- AlSc (Pm-3m, No. 221), neutral aluminum vacancy (V_Al), Δμ_Al = 0 relative to the pure element: r²SCAN+rVV10 on rescaled r²SCAN geometries (remark: not checked against measurements) ΔE_f 1.51 eV
- Y-doped layered hexagonal AlN (16.7% of cation sites, layers held flat), in-plane lattice fixed to that of wurtzite (0001) at -3% biaxial strain, one Al40Y8N48 special quasirandom structure: HSE06 on r²SCAN+rVV10 geometries (remark: not checked against measurements) highest occupied eigenvalue with the wurtzite film's set to zero (anion alignment) 0.65 eV, conduction-band edge referenced to that of the wurtzite film, with anion-site alignment -1.090 eV
- SiF3N(CH3)2* → N(CH3)2* + SiF3* on the Si-terminated (10-11) surface of hexagonal MoSi2: r²SCAN+rVV10//rev-vdW-DF2 (remark: the same calculation in rev-vdW-DF2 missed its lab check; the saddle is mainly another motion than the bond's breaking) forward activation barrier from the adsorbed reactant 0.46 eV, TS energy vs. gas-phase reactant -0.09 eV
- H-terminated diamond(111) (one H per surface C atom), band of the C-H stretch of CH bonded to three C (4 modes per cell) at the reacting site before the step C-H* + SiMe3(NMe2) → C-SiMe3* + HNMe2, 0.9 nm² surface cell: r²SCAN+rVV10 (remark: not checked against measurements) out-of-plane IR intensity per cell 62 km/mol
- isolated Co adatom on Ru(0001) with 25% Al in the top layer: DFT-PBEsol (remark: the added element's arrangement is assumed) shortest distance to an Ru atom at the most stable adsorption site 2.32 Å, adsorption height at the most stable site, measured from the clean surface's topmost atom 1.48 Å, Bader charge at the most stable site 0.09 e, abs(μ_spin) on the adatom (Hirshfeld, lowest site) 1.70 μ_B
- Al at the Σ3 (111)[1-10] symmetric tilt grain boundary in bcc Mo, substituting for Mo, 2.91 solute atoms per nm²: r²SCAN + Landauer transport (remark: this method missed its lab check on pure metals' clean boundaries; may not be converged) solute-induced increase in specific grain boundary resistance 0.135 fΩ m², area-normalized resistance 0.922 fΩ m², mean electron reflection probability 52.7 %, area-normalized Landauer conductance 0.5717 ×10¹⁵ S/m²
- low-cristobalite SiO2(101) (single-silanol coverage: 4.9 nm⁻²), band of the Mo-Cl stretch of Cl bonded to Mo (one mode per cell) at the reacting site after the step O-MoCl4* + H2O + H2O → O-MoCl3(OH)* + HCl + H2O (earlier: MoCl5 binds at O-H and loses Cl as HCl), 1.6 nm² surface cell: r²SCAN+rVV10 (remark: not checked against measurements; the product may have lower forms; less sure, as it couples to atoms that were held) out-of-plane IR intensity per cell 15 km/mol
- dissociative electron attachment to gas-phase InOBr yielding InO⁻ + Br: r²SCAN-D4//ωB97X-D3(BJ) (remark: not checked against measurements) thermochemical threshold at 0 K 0.64 eV
- wurtzite AlN(0001) thin-film capacitor with its top and bottom Ag(110) electrodes shorted together, 8 cation planes thick, fcc Ag strained to fit the film, abrupt single-domain model, at the interface that the polarization points away from: r²SCAN+rVV10 (remark: not checked against measurements; the electrode is strained by up to 7.0%; an electrode reconstructed) area-normalised count of contacts from film nitrogen to electrode silver 16.8 per nm², closest N(film)···Ag(electrode) contact 2.23 Å, average N(film)–Ag(electrode) contact distance 2.38 Å, area-normalised count of contacts from film aluminum to electrode silver 16.8 per nm², closest Al(film)···Ag(electrode) contact 2.87 Å, average Al(film)–Ag(electrode) contact distance 2.99 Å
- dimolybdenum carbide (Pbcn, No. 60), r2SCAN-optimized geometry with lattice parameters a < c < b: LAK a-axis ρ₀λ figure of merit in the constant-mean-free-path approximation 9.65 ×10⁻¹⁶ Ω m², resistivity–mean free path product for transport along b, constant-λ approximation 13.9 ×10⁻¹⁶ Ω m², ρλ along the c axis at constant λ 9.41 ×10⁻¹⁶ Ω m², ρ_0λ from the directionally averaged conductivity in the constant-mean-free-path approximation 10.7 ×10⁻¹⁶ Ω m²
- W(110), with half a layer of O in threefold hollows (2×1), H2 adsorbed, 1.13 nm² cell: rev-vdW-DF2//r²SCAN+rVV10 (remark: not checked against measurements) molecular adsorption energy, E(surface + molecule) − E(surface) − E(molecule) -0.06 eV
- amorphous InGaZnO4 of low density (5.53 g/cm³), O atom (bonded to 1 In, 1 Ga and 1 Zn; 3.93 Å from the defect) at an O vacancy holding one H (charge -1; as H on metal; the missing O was bonded to 1 In, 1 Ga and 2 Zn; nearest metals Zn at 1.9 Å, Ga at 1.9 Å, In at 2.3 Å, Zn at 2.4 Å and Ga at 3.5 Å): HSE06 on r²SCAN geometries (remark: such values missed their lab check; a learned potential made the glass; it may ionize in a larger cell; metals trap two of the electrons, and in HSE06 such forms are almost never as stable as charge +1; the sign means little, as η is near 1) ¹⁷O C_Q -3.87 MHz